First-principles data

U3Si (space group I4/mcm), +2.4% biaxial strain in the (100) plane; r2SCAN; DOS within ~0.2 eV of EF 1.950 states/eV per atom; E(ε) − E(0) 20.20 meV per atom; direction-averaged in-plane stress σip (positive for tension) 6.828 GPa
Bi₂Te₃ (bismuth(III) telluride) (space group C2/m), at 0.5 GPa; LDA; DOS within ~0.2 eV of EF 0.080 states/eV per atom
Al₂Ir₂FeMnTi₂ (space group P4̄m2); HSE12 (remark: doubtful: the cell isn't fully relaxed); DOS within ~0.2 eV of EF 0.257 states/eV per atom; degree of spin polarisation around EF 20.72 %; largest local magnetic moment (spin contribution) 4.229 μ_B
Ru2CuNiAl4 (space group P4mm); HISS+SOC; DOS within ~0.2 eV of EF 0.221 states/eV per atom
ordered Mg₀.₂₅Zn₀.₇₅Pt (space group I4/mmm), -1.2% biaxial strain in the (100) plane; PBEsol; DOS within ~0.2 eV of EF 0.219 states/eV per atom; E(ε) − E(0) 3.351 meV per atom; direction-averaged in-plane stress σip (positive for tension) -3.089 GPa
IrPb₆O (space group P3̄1m); vdW-DF3-opt2; DOS within ~0.2 eV of EF 0.653 states/eV per atom
CeAgAuGa2 (space group P4/nmm); r2SCAN; DOS within ~0.2 eV of EF 0.635 states/eV per atom; degree of spin polarisation around EF 19.39 %; largest local magnetic moment (spin contribution) 0.987 μ_B
Ta3MoCo2Cu2 (space group P4mm); LDA; DOS within ~0.2 eV of EF 1.079 states/eV per atom; degree of spin polarisation around EF -2.39 %; largest local magnetic moment (spin contribution) 0.420 μ_B
ZrTiAg8 (space group C2/m); r2SCAN; DOS within ~0.2 eV of EF 0.482 states/eV per atom; shear modulus (VRH average) 33.86 GPa; modulus of elasticity (Hill average) 92.16 GPa; Poisson's ratio (Voigt–Reuss–Hill average) 0.361; longitudinal wave speed cL in a polycrystal 4.052 km/s; transverse elastic wave velocity in the polycrystal 1.891 km/s
Y₄La (space group Cmmm); MS-PBEl; DOS within ~0.2 eV of EF 1.633 states/eV per atom; structural energy difference relative to the R3̄m form 0.82 meV per atom
Hf4ZrN4 (space group I4/m), -1.5% biaxial strain in the (001) plane, other dimensions held; PBEsol (remark: doubtful: the average over energy may be far from the value at the Fermi level itself, and can even change the other way); DOS within ~0.2 eV of EF 0.428 states/eV per atom
Sr2IrPt3In4 (space group P-4m2), on the lattice of Sr2IrPt3Al4; r2SCAN (remark: doubtful); DOS within ~0.2 eV of EF 0.365 states/eV per atom